Calculated properties

* a-InGaZnO₄ (6.9 OH/nm²), In atom (bonded to 3 Cl, and to 2 O of the surface) of intact adsorbed InCl3, at a coverage of 0.86/nm²: HSE06 ΔSCF on r²SCAN+rVV10 geometries (remark: not checked against measurements; one small patch, and a learned potential made the glass; the surface is metastable, as it has a lower form; partly dissociated, with a bond stretched by over 18%; a bond of the surface opens) ΔBE(In 3d5/2) vs. gas-phase InCl₃ (reference In bonded to 3 Cl) -2.93 eV